Calculated properties

PET-OMat-S (machine-learned potential) run on Ca2CrReO6 (Fm-3m, No. 225) finished: bulk modulus B = 172 GPa
MACE-MPA-0+D3(BJ) (machine-learned potential) run on YScAl2N4 (R-3m) finished: bulk modulus B = 224 GPa
DFT (PBE) run on InGaPAs (I212121) finished: bulk modulus B = 60 GPa
DFT (PBE) run on Mg2CdZn3O6 (C2, No. 5) finished: bulk modulus B = 116 GPa
MACE-MPA-0 (machine-learned potential) run on Ba2TaSnO6 (Fm-3m, No. 225) finished: bulk modulus B = 91 GPa
PET-MAD-S 1.6 (machine-learned potential) run on Bi2Sb2Se3Te3 (Cm, No. 8) finished: bulk modulus B = 18 GPa
PET-OMat-S (machine-learned potential) run on Cd5HgS3Te3 (P3m1, No. 156) finished: bulk modulus B = 41 GPa
PET-OMAD-S (machine-learned potential) run on WGeSi (I4mm, No. 107) finished: bulk modulus B = 200 GPa